Simulation summary

1. HfIr [P21/m, no. 11], (10-1) facet: r2SCAN workfunction 3.84 eV
2. TaZn2Al [P4/mmm, no. 123], (111) facet: r2SCAN workfunction 4.71 eV